Calculated properties

formula	space group	system	functional	remark	result	experiment
TaAl	P4/mmm, No. 123	neutral N in an interstitial position, 32 atoms per supercell	DFT (PBEsol)	-	electronic DOS in a window of about ±0.4 eV centered on the Fermi energy 0.475 states/eV per atom	-
Zr2Ga	I4/mcm	(101) surface, 8.4 Å film	DFT (r2SCAN)	doubtful: it includes the strain energy of another functional's geometry	surface energy 1.8 J/m2	-
elemental silicon(110) surface	-	3.8-Å-thick slab passivated with hydrogen	HSE06@PBE	-	electron affinity χ 2.6 eV	-
elemental selenium	C2, No. 5	-	PET-OMat-S+D3(BJ) (machine-learned potential)	-	B_0 25 GPa	Se (phase not stated): bulk modulus 9.1 GPa (298 K, isothermal)
corundum-type diindium trioxide(0001) surface	-	slab thickness = 7.4 Å	SevenNet-0+D3(BJ) (machine-learned potential)	-	surface energy 1.2 J/m2	-
BeIBr	Ima2	-	HSE06@PBE	-	calculated E_gap 5.4 eV	-
Ga4AlAs5(010) surface	Cm, No. 8	slab thickness = 4.0 Å	DFT (LDA)	-	average nearest-neighbor distance 2.383 Å; geometric slab thickness excluding atomic radii 2.517 Å; shortest interatomic distance 2.380 Å	-
ZnSiO3	C2/m	-	AM05	doubtful	reciprocal of the direction-averaged inverse hole effective mass 2.019 m0	-
boron monoarsenide	-	neutral As vacancy in a sheet, 32 atoms per supercell	PBE0@PBE	-	calculated largest E_g near the Fermi energy 1.746 eV; calculated ε(lowest unoccupied) − ε(highest occupied) 1.746 eV; total spin moment per cell 1 Bohr magnetons; maximum spin magnetic moment on a single atom 0.163 Bohr magnetons	-
γ-TiAl	P4/mmm	(110) surface, 6.0 Å film	LDA (VWN)	-	electronic DOS in a window of about ±0.2 eV centered on the Fermi energy 1.333 states/eV per atom	-
CsNaAu2	P4/mmm, No. 123	-	DFT (LDA)	-	electronic DOS in a window of about ±0.2 eV centered on the Fermi energy 0.080 states/eV per atom	-
ZrTaS4	P2/m	sheet, 2 layers	DFT (PBE)	-	WF 5.3 eV	-
Sr2CuO2Br2(100) surface	I4/mmm, No. 139	slab thickness = 10.0 Å	DFT (PBE)	-	average nearest-neighbor distance 2.395 Å; geometric slab thickness excluding atomic radii 8.721 Å; shortest interatomic distance 1.861 Å	-
GeSi3O8	Cmmm, No. 65	Al replacing Ge, 1 in every 4 substituted	DFT (r2SCAN)	-	calculated largest E_g near the Fermi energy 5.046 eV; calculated ε(lowest unoccupied) − ε(highest occupied) 0.000 eV	-
HgZnSeTe	R3m, No. 160	-	DFT (r2SCAN)	-	unit-cell edge length a 4.350 Å; unit-cell parameter c 21.21 Å; crystal density 6.772 g/cm3; average nearest-neighbor distance 2.556 Å; shortest interatomic distance 2.440 Å	-
C	Fd-3m	(110) surface, 15.1 Å film, hydrogen-capped	DFT (PBEsol)	-	ionisation energy 3.0 eV	-
WMo2Ge4Si2(001) surface	C2/m, No. 12	slab thickness = 12.5 Å	DFT (PBE)	doubtful: it includes the strain energy of another functional's geometry	surface energy 1.3 J/m2	-
Cd5ZnO6	P-3m1	neutral O vacancy (site 1 of 3), 36-atom cell, from the pure elements	MACE-MPA-0 (machine-learned potential)	-	formation energy E_f 3.3 eV	-
FeNiP4(110) surface	P2/m, No. 10	slab thickness = 10.0 Å	DFT (PBEsol)	doubtful	WF 5.1 eV	-
WMoO6	Pmn21, No. 31	-	DFT (LDA)	-	reciprocal of the direction-averaged inverse hole effective mass 1.780 m0	-
SnGeS2	Pmc21, No. 26	-	HSE06@PBE	-	calculated E_gap 1.5 eV	-
copper diphosphide	P21/c, No. 14	neutral P-on-Cu antisite, 24-atom cell, P-rich growth conditions	PET-OMat-S (machine-learned potential)	-	formation energy E_f 2.0 eV	-
B2Te5(100) surface	I4/m, No. 87	slab thickness = 3.8 Å	PET-OMAD-S+D3(BJ) (machine-learned potential)	doubtful: the cell's symmetry or starting geometry may have kept it from a lower structure	surface energy 0.6 J/m2	-
HfZrN2(11-20) surface	P-6m2, No. 187	slab thickness = 7.9 Å	DFT (PBE)	-	electronic DOS in a window of about ±0.2 eV centered on the Fermi energy 0.538 states/eV per atom	-